{"compound": "ordered Sn0.2Ge0.8", "space_group": "#12", "system": "indium atom occupying a tin lattice site (InSn), 1 in 6", "method": "DFT-LDA", "remark": "doubtful: it includes the strain energy of another functional's geometry", "ΔE_sub [eV]": -0.1}
{"compound": "CuTa2O6", "space_group": "P-1", "method": "PET-OMat-S (machine-learned potential)", "Debye temperature from elastic constants [K]": 382.8}